Simulation summary

With r2SCAN, we obtain for CaPt2In7 [I4/mmm, no. 139] an absorption of a small sphere in water (400 to 700 nm) of 16 μm²/μm³ and an absorption of a small sphere in water (700 to 1350 nm) of 4.0 μm²/μm³.